Computed values

WC predicts that monoclinic SiPSe3 in C2/m, no. 12 (remark: doubtful) has a mean density of states in a window of roughly ±0.2 eV centred on EF of 0.162 states/eV per atom. optB88-vdW predicts that hexagonal TaWSe2Te2 in P-6m2, no. 187 (-3% uniaxial strain along [1-100], other dimensions held) has a mean density of states in a window of roughly ±0.2 eV centred on EF of 0.537 states/eV per atom, a strain energy of 10.26 meV/atom and an applied uniaxial stress (σ > 0 for tension) of -4.520 GPa. GGA-PBE gives orthorhombic HfTiSiGe in Pmm2, no. 25 a mean density of states in a window of roughly ±0.2 eV centred on EF of 0.518 states/eV per atom. GGA-PBEsol predicts that tetragonal Fe6PtPd in P4/mmm, no. 123 has a mean density of states in a window of roughly ±0.2 eV centred on EF of 1.136 states/eV per atom, a spin polarisation near the Fermi level of -49.98 % and a largest local magnetic moment (spin contribution) of 2.711 μB. r²SCAN gives orthorhombic Ga2Sb3N4As in Imm2, no. 44 (remark: doubtful) a mean density of states in a window of roughly ±0.2 eV centred on EF of 0.234 states/eV per atom. GGA-PBE gives a two-dimensional crystal of Ga2SeTe2 a mean density of states in a window of roughly ±0.2 eV centred on EF of 0.374 states/eV per atom. r²SCAN gives cubic PtLi4 in Im-3m, no. 229 a mean density of states in a window of roughly ±0.2 eV centred on EF of 0.206 states/eV per atom. GGA-PBE predicts that C54-titanium disilicide (at 5 GPa) has a mean density of states in a window of roughly ±0.2 eV centred on EF of 0.362 states/eV per atom.